Simulation summary

Crystal, Space group, System, Functional, Remark, Result
TiSiC2, Pmm2, same cell size and shape as PbSiC2, r²SCAN+rVV10, doubtful, mean magnitude of the group velocity on the Fermi surface 3.109 10⁵ m/s
CdGa3 intermetallic, Cmmm, -1% axial strain in the [010] direction, DFT-r2SCAN, doubtful, mean magnitude of the group velocity on the Fermi surface 12.10 10⁵ m/s; E(ε) − E(0) 0.406 meV per atom
L12 Pt3Ag, Pm-3m, +0.5% axial strain in the [110] direction, SCAN, -, mean magnitude of the group velocity on the Fermi surface 4.192 10⁵ m/s
B19 WIr, Pmma, "+2.4% [001] uniaxial strain, lateral dimensions fixed", r²SCAN+D3(BJ), doubtful, mean magnitude of the group velocity on the Fermi surface 5.402 10⁵ m/s